{"formula": "amorphous InGaZnO4", "case": "Ga atom (bonded to 4 O; 3.54 Å from the defect) at interstitial H (charge -1; as a hydroxyl; nearest metals Ga at 2.4 Å, Zn at 2.6 Å, In at 2.8 Å, Ga at 3.1 Å and Zn at 3.3 Å)", "xc": "r2SCAN", "remark": "such values missed their lab check; a learned potential made the glass; metals trap two of the electrons, and in HSE06 such forms are almost never as stable as charge +1; includes a lasting rearrangement of the glass", "quadrupole interaction constant C_Q of the ⁷¹Ga nucleus [MHz]": 25.1, "asymmetry parameter of the nuclear quadrupole interaction": 0.78}